Ba3Ga3TaSi2O14 (P321, trigonal)
functional: DFT (r2SCAN)
constant-volume specific heat (Cv, 298 K): 0.390 J/g·K

Ba2LaCu5S6 (C2/m, monoclinic)
functional: DFT (r2SCAN)
constant-volume specific heat (Cv, 298 K): 0.356 J/g·K

NaScAs2O7 (C2, monoclinic)
functional: DFT (r2SCAN)
constant-volume specific heat (Cv, 298 K): 0.607 J/g·K

Na6CdO4 (P42/nmc, tetragonal)
functional: DFT (r2SCAN)
constant-volume specific heat (Cv, 298 K): 0.765 J/g·K

KGeON (Pca21, orthorhombic)
functional: DFT (r2SCAN)
constant-volume specific heat (Cv, 298 K): 0.538 J/g·K

Ca3La3(BO3)5 (P63mc, hexagonal)
functional: DFT (r2SCAN)
constant-volume specific heat (Cv, 298 K): 0.522 J/g·K

SnPO3F (P21/c, monoclinic)
functional: r2SCAN+rVV10
constant-volume specific heat (Cv, 298 K): 0.481 J/g·K

Rb2TiF6 (P63mc, hexagonal)
functional: DFT (r2SCAN)
constant-volume specific heat (Cv, 298 K): 0.581 J/g·K

CuTa2F12 (P-1)
functional: r2SCAN+rVV10
constant-volume specific heat (Cv, 298 K): 0.466 J/g·K

CuAlTeSe (Cc, monoclinic)
functional: DFT (r2SCAN)
constant-volume specific heat (Cv, 298 K): 0.312 J/g·K

LiGdO2 (Pnma, orthorhombic)
functional: DFT (r2SCAN)
constant-volume specific heat (Cv, 298 K): 0.406 J/g·K

AlSbO3 (R-3)
functional: r2SCAN+rVV10
constant-volume specific heat (Cv, 298 K): 0.447 J/g·K